According to r2SCAN meta-GGA, Ti_Hf–Mg_Hf in m-HfO₂ (μ_tot(q = -1) = 1 μB, μ_tot(q = -2) = 0 μB) (remark: one charge is never the lowest (negative U); this method missed its lab check) has an E(2-/1-) - E_VBM of 0.36 eV and an E_CBM - E(2-/1-) of 4.22 eV.